PBE0-D3(BJ)/SMD//B3LYP-D4 with no outer waters gives the reaction of [Sn(OH)6]²⁻ with C2H2O4 in water to give [Sn(C2O4)(OH)4]²⁻ plus 2 H2O (ligand, in any protonation state: oxalate) (remark: not checked against measurements, and ωB97M-V/SMD's mean absolute error on binding constants is 8.1 log units) a log10 of the equilibrium constant at 25 °C of 23.9. HSE06 on r2SCAN geometries predicts that a Ga atom (neighbours O at 1.87, 2.01, 2.04 and 2.05 Å; H at 1.52 Å; nearest metal Ga at 3.10 Å; 1.52 Å from the defect) at an O vacancy holding two H (charge 0; as two H on metals; the missing O was bonded to 3 Ga; nearest metals Ga at 1.8 Å, Ga at 1.8 Å, Ga at 2.5 Å, Ga at 3.1 Å and Ga at 3.5 Å) in glassy Ga2O3 (remark: such values missed their lab check; a learned potential made the glass) has a quadrupole coupling C_Q of ⁷¹Ga of -41.2 MHz and a field-gradient asymmetry η of 0.47. r2SCAN+rVV10//rev-vdW-DF2 gives the reaction cyclo[CH(SiI3)CHCHCHCH]* → cyclo[CH(SiI2)CHCHCHCH]* + I* on Co/Si-terminated CoSi(100) (remark: not checked against measurements; a bond is so stretched that an adsorbate may be little more than its pieces; the slab's lower magnetic state isn't used) a reaction energy (each species adsorbed separately) of -2.22 eV. HSE06 + transition-state theory with a kT/h prefactor predicts that a Ga dangling bond (backed by three As) near the interface of HfO2 on GaAs(110) (1.0 Å into the GaAs from interface 2, the lower (110) face of GaAs against HfO2, total charge +1, reaction: Ga-H + H on an anion → bare Ga + H2) (remark: one path at one site in one model; not checked against measurements) has a log10 of the zero-point-corrected reverse rate per second (at 125 °C) of 6.5 and a log10 of the zero-point-corrected reverse rate per second (at 400 °C) of 9.3. r2SCAN+rVV10 gives HfCl4 adsorbate on the clean (110) face of rutile-structured GeO2 (associative (non-dissociative) adsorption at 0.93 nm⁻²) a net Bader charge on the adsorbate of 0.18 e and a vacuum level shift on adsorption of 0.43 eV. PBEsol ΔSCF on r2SCAN+rVV10 geometries predicts that a surface Si atom (bonded to 4 N, and to O of the adsorbate; 1.7 Å below the adsorbate-free surface's top heavy atom) beside intact adsorbed MeCHO on NH2/NH-terminated a-Si3N4 (4.3 NH2 nm⁻², 4.3 NH nm⁻²) (at a coverage of 0.86/nm²) (remark: its lab check passed, but had no case like this; one small patch, and a learned potential made the glass; the surface is metastable, as it has a lower form; at best metastable, as a reacted form is lower) has a core-level Si 2p3/2 binding energy (from the vacuum level of the adsorbate-free surface, calibrated to one measured line) of 105.25 eV and a core-level Si 2p3/2 binding-energy shift (relative to the substrate's own line) of 0.14 eV. HSE06-D3//r2SCAN+rVV10 predicts that AlCl3 on hydroxylated bixbyite In2O3(111) with 3.4 bridging OH per nm² (coverage 0.56 per nm², reacted: split into AlCl2 (on O) and Cl (on In), 1 Al-Cl bond opened) (remark: not checked against measurements; counts from the monomer, though the vapour can be largely dimers; other products may be lower) has a reactive adsorption energy from the gas (negative if exothermic) of -4.03 eV. RPBE-D3//r2SCAN+rVV10 predicts that SiH3Cl adsorbed on hydroxylated α-cristobalite SiO2(101) with 4.9 single Si–OH groups per nm² (associative (non-dissociative) adsorption at 0.61 nm⁻²) (remark: the same calculation in r2SCAN+rVV10 missed its lab check) has an adsorption energy (negative if bound) of -0.31 eV.